## CdTaNbO6 in Cm
MACE-MPA-0 (machine-learned potential) results
formation energy: -2.5 eV per atom

## scandium zirconium sulfide ScZrS in No. 129, In at the Sc position (InSc), 1 in 8
mBEEF results
density of states within about 0.4 eV of the Fermi level: 0.706 states/eV per atom

## Sr2Au2PAs in No. 187
HISS+SOC results
calculated gap between filled and empty levels: 0.182 eV

## KLiAgVO4 in No. 82
PBEsol results
electron effective mass: 2.19 electron masses

## Be2Ru in P63/mmc, (10-10) surface, 3.7 Å film
PET-OMat-S (machine-learned potential) results
surface energy: 2.8 J/m²

## barium calcium tantalum oxide Ba4CaTa3O12 in No. 229
MACE-MPA-0 (machine-learned potential) results
formation energy: -3.1 eV per atom

## ferroelectric LiNbO3 in No. 161, Pd at the Nb position (PdNb), 1 in 8
PBEsol results
substitution energy: 10.1 eV

## Ag-In-Sn compound Ag5InSn in No. 123, neutral Sn-on-Ag antisite (SnAg) (12-fold site), 28-atom cell, from the pure elements
r2SCAN results
remark: doubtful
formation energy: 0.6 eV